First-principles data

Rb$_2$Pt$_2$Ge (R$\bar{3}$m, no. 166)
functional: optB86b-vdW
volume: 35.3 Å³ per atom